Computed values

Calculations on Mg_2 on hydroxylated α-Al₂O₃(0001) (15.3 bridging OH nm⁻²) (most stable of the structures adsorbed flat) with r²SCAN+rVV10 (remark: the flat form isn't level) yield a shortest Mg-Mg distance within the cluster of 3.30 Å, a shortest distance to a surface O atom of 2.17 Å, a net Bader charge on the cluster of 0.39 e, a net Hirshfeld spin moment on the cluster of 0.0 μB and an adhesion energy against the free cluster frozen in this shape (positive if bound) of 0.85 eV.